Ni14PdPt [Amm2] by r2SCAN => occupation n_3d per Ni atom 8.8, occupied Ni 3d band center relative to the Fermi level -2.27 eV, occupation n_4d per Pd atom 9.3, occupied Pd 4d band center relative to the Fermi level -3.88 eV, occupation n_5d per Pt atom 9.0, occupied Pt 5d band center relative to the Fermi level -4.18 eV
HfV(PO4)3 [R3c] by r2SCAN => occupation n_2p per O atom 5.0, oxygen 2p band centre (filled states only, valence band top at zero) -2.92 eV
La2Ga2Se [R-3m] by r²SCAN+rVV10 => occupation n_4p per Ga atom 2.2, occupied Ga 4p band center relative to the Fermi level -2.33 eV, occupation n_4p per Se atom 4.5, occupied Se 4p band center relative to the Fermi level -3.96 eV
Ni4PtCu15 [P4/mmm] by r2SCAN => occupation n_3d per Ni atom 9.0, occupied Ni 3d band center relative to the Fermi level -1.22 eV, occupation n_5d per Pt atom 9.3, occupied Pt 5d band center relative to the Fermi level -3.25 eV, occupation n_3d per Cu atom 9.8, occupied Cu 3d band center relative to the Fermi level -2.79 eV
Ag6ThF12 [R-3] by r2SCAN => occupation n_4d per Ag atom 9.7, occupied Ag 4d band center relative to the Fermi level -1.66 eV, occupation n_6d per Th atom 1.1, occupied Th 6d band center relative to the Fermi level -5.13 eV, occupation n_5f per Th atom 0.6, occupied Th 5f band center relative to the Fermi level -4.24 eV
HfCo2Ga5 [I4/mmm] by r2SCAN => occupation n_4p per Ga atom 2.2, occupied Ga 4p band center relative to the Fermi level -4.25 eV
SrMo2Ge2C [P4/mmm] by r2SCAN => occupation n_4d per Mo atom 5.3, occupied Mo 4d band center relative to the Fermi level -2.89 eV, occupation n_4s per Ge atom 1.4, occupied Ge 4s band center relative to the Fermi level -9.20 eV, occupation n_4p per Ge atom 3.0, occupied Ge 4p band center relative to the Fermi level -3.15 eV
Y5Ag2Ga2 [Cmce] by r2SCAN => occupation n_4d per Y atom 2.0, occupied Y 4d band center relative to the Fermi level -1.54 eV, occupation n_4d per Ag atom 9.7, occupied Ag 4d band center relative to the Fermi level -5.15 eV, occupation n_4s per Ga atom 1.1, occupied Ga 4s band center relative to the Fermi level -6.23 eV